Calculated properties

vdW-DF-C09 run on Nb₃Se₄ [P6₃/m], (0001) slab, 5.1 Å slab (remark: doubtful) finished: WF = 4.3 eV
r²SCAN run on Ba₂MoO₄ [I4/mmm] finished: volume per atom = 15 Å³/atom
r2SCAN+rVV10 run on Zr₂Ni₂P₃ [P1̄], Fe replacing Ni (FeNi) (site 1 of 2), substitution level 1/8 finished: substitutional energy = 0.8 eV
r²SCAN run on InGaAl₂N₄ [C2/m] finished: shortest interatomic distance d_min = 2.009 Å
r²SCAN run on Ti₃Se₄ [P6₃/m], N replacing Se (NSe) (6-fold site), 6.25% N substitution finished: density of states within about 0.4 eV of the Fermi energy = 0.579 states/eV per atom
r²SCAN run on LaGa [Cmcm] finished: θ_D^el = 253.7 K
r2SCAN+SOC run on Ca3Sn [P63/mmc], neutral Sn vacancy, 24-atom cell, Sn-rich finished: defect formation enthalpy ΔH_f = 4.2 eV
GGA-PBEsol run on Sc₃Rh₂PdGa₃ [P31m], neutral Ga antisite on the Rh site (GaRh), 27-site supercell, all Δμ = 0 relative to the elemental phases finished: defect formation enthalpy ΔH_f = 0.5 eV
GGA-PBEsol run on Ti₅Pd [P2/m] finished: cell length a = 4.378 Å, unit cell dimension b = 3.208 Å, c = 7.158 Å, volumetric mass density = 5.997 g/cm3, average distance from each atom to its closest neighbor = 2.708 Å, mean interatomic distance between palladium and its 8 nearest neighbouring atoms = 2.705 Å
HSE run on Rb2MnHgCl6 [Fm-3m], (100) surface, 14.4 Å film (remark: not the ground state) finished: surface energy per unit area = 0.2 J/m2
GGA-PBEsol run on Co₇Ge₂Si₂ [P3m1], neutral Co-site vacancy (VCo) (site 2 of 7), 33-atom supercell finished: mean radial shift ⟨Δr⟩ of the defect's first neighbours (negative if inward) = -0.070 Å, maximum host-atom displacement = 0.742 Å
GGA-PBEsol run on Pd₂AgCu₃, slab cut parallel to the (101) plane, parent-cubic {310} orientation, with a thickness of about 8 Å finished: WF = 4.6 eV
HSE run on Y₃Sc₂AlN₆ [C2/m], neutral N-site vacancy (VN) (site 1 of 2), 36-atom supercell finished: calculated largest spacing between adjacent energy levels near the Fermi level = 0.654 eV, calculated gap between the highest occupied and lowest unoccupied levels = 0.000 eV
r²SCAN run on Ba2Rh [P-3m1], neutral Ba vacancy (site 1 of 3), 36-atom cell finished: mean radial shift ⟨Δr⟩ of the defect's first neighbours (negative if inward) = 0.363 Å, maximum host-atom displacement = 0.528 Å
r²SCAN run on Zr₂PdNiCu₂Ga₂ [P4̄m2] finished: cell length a = 4.358 Å, c = 6.317 Å
HSEsol run on Ta₃NbTi₂C₆ [P3m1] finished: density of states within about 0.4 eV of the Fermi energy = 0.274 states/eV per atom
rev-vdW-DF2 run on Hf₂MoZn₂ [Cmmm], W replacing Mo (WMo), substitution level 1/7 finished: density of states within about 0.4 eV of the Fermi energy = 0.762 states/eV per atom
r2SCAN+D3(BJ) run on Zr₄S₃OH₄Br₄ [R3m] finished: calculated band gap = 2.6 eV
HSE run on LaRhCuZn [R3m], (112̄0) slab, 8.5 Å slab finished: density of states within about 0.2 eV of the Fermi energy = 0.479 states/eV per atom
PET-OMat-S (machine-learned potential) run on Ca₂Pt₄Zn₃Ga [P4̄m2], neutral Ca-site vacancy (VCa), 30-site supercell, all Δμ = 0 relative to the elemental phases finished: defect formation enthalpy ΔH_f = 3.3 eV
r2SCAN+D3(BJ) run on MoReS₄ [Pmmn], 2D form, layer count 2 finished: average distance from each atom to its closest neighbor = 2.383 Å, thickness excluding van der Waals radii = 9.372 Å, mean spacing of neighbouring layers = 6.142 Å
GGA-PBEsol run on Zr₄GaPN₂ [P6̄m2] finished: volume per atom = 15 Å³/atom
r²SCAN run on MgGaAlSe2Te2 [C2] finished: CBM effective mass = 0.32 mₑ
AM05 run on TaPtCu₄ [F4̄3m], Ni replacing Cu (NiCu), substitution level 1/16 finished: density of states within about 0.4 eV of the Fermi energy = 0.467 states/eV per atom